Computed values

SrMg3Ag2 [P6/mmm] | GGA-PBEsol | DOS within ~0.4 eV of EF 0.514 states/eV per atom
ZrAsS [C2/m] | GGA-PBEsol | DOS within ~0.4 eV of EF 0.197 states/eV per atom
La₂Ir₃NiP₄ [P4̄m2], neutral lanthanum monovacancy, 40-atom cell | r2SCAN+rVV10 | DOS within ~0.4 eV of EF 0.495 states/eV per atom
Hf2Nb4CN5 [P3m1], neutral N vacancy (site 1 of 5), 48-atom cell | r²SCAN | DOS within ~0.4 eV of EF 0.316 states/eV per atom
LaGa₂ [Fd3̄m] | r2SCAN+D3(BJ) | DOS within ~0.4 eV of EF 0.474 states/eV per atom
Zr₅C₃N₂ [C2/m], molybdenum replacing zirconium (site 3 of 3), 1 in 15 | r²SCAN | DOS within ~0.4 eV of EF 0.243 states/eV per atom
Hf₃Ge₂ [P4/mbm], chromium replacing germanium, 1 in 12 | r2SCAN+rVV10 | DOS within ~0.4 eV of EF 0.613 states/eV per atom
C11b Cr2Al [I4/mmm], Ni substituting for Cr, 1 in 18 | GGA-PBEsol | DOS within ~0.4 eV of EF 0.725 states/eV per atom
In₂TaNbN₄ [P6̄m2], neutral antisite indium on the niobium sublattice, 32-atom cell | GGA-PBEsol | DOS within ~0.4 eV of EF 0.208 states/eV per atom
Ta₂MnSe₄ [P1̄], molybdenum replacing manganese, 1 in 4 | r²SCAN | DOS within ~0.4 eV of EF 0.314 states/eV per atom | spin polarization near EF -5.48 % | total spin magnetic moment of the cell 2.217 μ_B | largest on-site spin moment 4.351 μ_B
YPo [Fm3̄m] | r²SCAN | DOS within ~0.4 eV of EF 0.671 states/eV per atom
Mg₄Au₃Cu [R3̄m], platinum replacing gold (14-fold site), 1 in 12 | HSE | DOS within ~0.4 eV of EF 0.237 states/eV per atom